ScIn2AlN4 (No. 65)
functional: DFT-r2SCAN
distance from N to its farthest first-shell neighbor: 2.381 Å